First-principles data

At the PBEsol level, a (010) slab of triclinic AuGaTe3 (P-1, No. 2) (12.8-Å-thick slab) (remark: doubtful: the gap is so narrow that the bands may be crossed or inverted) shows a theoretical minimum direct energy gap of 0.065 eV.
According to HSE06, a (11-20) slab of rhombohedral KZn4P3 (R-3m, No. 166) (6.0-Å-thick slab) has a theoretical minimum direct energy gap of 1.380 eV.
According to HSE12, the (11-20) surface of Na4AgCl5 (R-3m) (5.9 Å film) has a theoretical minimum direct energy gap of 4.432 eV.
According to HSE06@PBE, a (010) slab of monoclinic Ga4AlAs5 (Cm, No. 8) (4.0-Å-thick slab) has a theoretical minimum direct energy gap of 2.479 eV. In the lab, Al0.2Ga0.8As (alloy, F-43m) shows a band gap of 1.7 eV (film, host layers of quantum well solar cell).